DFT results

crystal & space group & lab value & functional & static dielectric constant κ \\
\hline
double perovskite O6SmSr2Ta & - & Sr(Sm0.5Ta0.5)O3 (alloy): static permittivity = 27.7 (ceramic, at 8.5 GHz) & r2SCAN & 28.8 \\
Li3TlCl6 (lithium thallium chloride) & C2/m, #12 & - & r2SCAN+rVV10 & 10.8 \\